When the asymmetric 71° grain boundary (0 0 1)/(-2 0 1) in δ-Ni2Si is calculated with r²SCAN, the excess volume per area, ΔV/A is 0.16 angstrom, the min. Si-Si interatomic distance, d_min is 3.01 angstrom, the d_min(Si-Ni) is 2.16 angstrom and the min. Ni-Ni interatomic distance, d_min is 2.43 angstrom.